r2SCAN+rVV10 gives the reaction O-H* + Ni(acac)2 → O-Ni(acac)* + Hacac (first ligand exchange) on OH-terminated α-cristobalite SiO₂(101), 4.9 single SiOH/nm² (slab model with a 1.63 nm² lateral cell) (remark: its electronic state is in doubt) a ZPE shift of the forward reaction barrier, from the adsorbed state of -0.06 eV and a zero-point correction to E_TS, with the separated reactants as the zero of energy of -0.05 eV.
transition-state theory on HSE06-D3(BJ)//r2SCAN+rVV10 predicts that the reaction Si-H* + Si3H8 → Si-SiH3* + SiH3(SiH3) on Si(100)-2×1:H, with a single H on every dimer atom (cell footprint 1.18 nm², gas pressure set to 10 Pa) (remark: r2SCAN+rVV10 missed its lab check on sticking probabilities) has an activation energy for reaction out of the adsorbed state from the Arrhenius equation at 250 °C of 2.20 eV, a decadic logarithm of the rate coefficient in s⁻¹ for reaction out of the adsorbed state at 250 °C of -8.5, a log10(k_rev/s⁻¹) at 250 °C of -9.1 and a lg of the reactive collision probability at the surface at 250 °C of -20.1.
a mean-field microkinetic model on optB88-vdW//rev-vdW-DF2 (worse than guessing on published processes) gives thermal ALD of IrSi on Si-terminated IrSi(011) (axes b < a < c) from IrCp(CO)2, then SiH2I2 (doses: 10 Pa for 2 s then 100 Pa for 10 s, with 5 s purges) (remark: this model missed its lab check; growth from the precursor alone may be false; the precursor already loosens a ligand as it lands; the model has no sink for the precursor's carbon, so any that stays limits growth; some by-products' volatility is assumed; no growth of IrSi, with solid SiO2 favoured; that may be false, as this functional puts deposition too far uphill) a net Ir growth per cycle at 100 °C of 0.00 atoms/nm² and a net Si growth per cycle at 100 °C of 0.00 atoms/nm².
r2SCAN+rVV10 predicts that Cu/Ru(0001) (single adatom, 3% biaxial tensile strain) (remark: this method missed its lab check on metal adatoms) has an adsorption energy relative to the free atom (negative = bound) of -3.700 eV.
rev-vdW-DF2 predicts that Mo(NH)(OH)Cl* dissociation to Mo(OH)Cl* + NH* on β-Mo₂N(001) (Mo/N termination) (remark: this method missed its lab check; a much lower path may exist) has an E_TS − E_IS, with the adsorbed reactant as initial state of 1.24 eV.
r2SCAN meta-GGA predicts that a Zn atom (bonded to 4 O; 3.94 Å from the defect) at interstitial H (charge -1; as H on metal; nearest metals Zn at 1.6 Å, In at 1.8 Å, Ga at 2.5 Å, Zn at 3.0 Å and In at 3.2 Å) in non-crystalline InGaZnO₄ formed by cooling at 270 kelvin per picosecond (remark: such values missed their lab check; a learned potential made the glass; usually not the lowest form at this charge) has a C_Q(⁶⁷Zn) of 23.5 MHz and an electric field gradient asymmetry parameter of 0.46.
RPBE predicts that BAs (F-43m) (stretched along [100], otherwise unconstrained) (remark: not checked against measurements) has an engineering strain corresponding to the ideal tensile strength of 30 %.
PBEsol ΔSCF on r2SCAN+rVV10 geometries gives a Mo atom (bonded to 5 Cl, and to 3 Cu of the surface) of intact adsorbed MoCl5 on pristine Cu(111) (coverage = 1.14/nm2) (remark: not checked against measurements; about the mean of a spin-split line; may include a change of magnetic state; less sure for a transition metal in a compound) a Mo 3d5/2 chemical shift ΔE_B referenced to Mo with 6 C neighbours in hexacarbonylmolybdenum vapour after adding the work function of the surface without the adsorbate of -1.46 eV.
transition-state theory on ωB97M-V//r2SCAN+rVV10 gives the reaction OH* + Hthd → thd* + H2O (Hthd = 2,2,6,6-tetramethyl-3,5-heptanedione (enol)) on amorphous HfO₂ surface with an OH density of 6.7 nm⁻² (cell footprint 2.39 nm², gas pressure set to 10 Pa) (remark: not checked against measurements; one patch of a glass that a learned potential made; other bonds change too; with estimated vibrations) an Arrhenius activation energy for product desorption into the gas phase at 250 °C of 0.77 eV and a log10 of the desorption rate constant of the gaseous product in s⁻¹ at 250 °C of 8.3.
r2SCAN+rVV10 predicts that an SnS-type monolayer of SnSe at the transition state of uniform polarization reversal (doped by two symmetric gates, carriers at 300 K, atoms held fixed) (remark: not checked against measurements) has an electronic free energy relative to its polar form with 10×10¹³ holes per cm² of 51.39 meV per 4-atom cell, an electronic free energy relative to its polar form with 3×10¹³ holes per cm² of 59.35 meV per 4-atom cell, an electronic free energy relative to its polar form with 1×10¹³ holes per cm² of 63.70 meV per 4-atom cell, an electronic free energy relative to its polar form with no carriers of 66.5 meV per 4-atom cell, an electronic free energy relative to its polar form with 1×10¹³ electrons per cm² of 60.34 meV per 4-atom cell and an electronic free energy relative to its polar form with 3×10¹³ electrons per cm² of 49.33 meV per 4-atom cell.
rev-vdW-DF2 gives the reaction Mo(N(CH3)2)2* + H* → Mo(N(CH3)2)* + HN(CH3)2* on Si-terminated tetragonal MoSi2(112) (remark: this method missed its lab check) a barrier height from the separately adsorbed reactants of 1.70 eV.
r2SCAN meta-GGA predicts that Mg-doped polar orthorhombic ZrO₂ (Pca2₁) with Mg on 3.12% of cation sites and charge-compensating vacancies on 1.56% of O sites ((111) film with ε_xx = ε_yy = -3% in the film plane, one quasirandom Zr₃₁MgO₆₃ supercell, monodomain, index 1 for the long axis, index 3 for the polarization direction relative to fluorite) (remark: not checked against measurements) has an out-of-plane d33,f of a substrate-clamped film of -5.77 pm/V.